Calculations on monoclinic Ag2ScGaSe2Te2 in C2 with LDA (remark: doubtful: it includes the strain energy of another functional's geometry) yield a heat of formation of -0.48 eV atom⁻¹.